DFT results

TASK run on S added to a threefold-coordinated Si atom (bonded to three C) near the interface of SiO2 with the polar surfaces of 4H-SiC, 0.8 Å into the 4H-SiC from interface 1, the Si face, (0001), of 4H-SiC against SiO2 (remark: one site in one model; a lower structure may be missing; the passivant also bonds to other atoms; its rebonding leaves an atom further out short of a bond; its depth differs with its charge; the same calculation in HSE06 missed its lab check) finished: transition level above valence band of 4H-SiC (+1/0) = 0.30 eV